First-principles data

r2SCAN+SOC run on Pd5S2 (space group #2), neutral Pd-site vacancy (V_Pd) (4-fold site), 28-atom host supercell finished: DOS within ~0.4 eV of EF = 0.567 states/eV per atom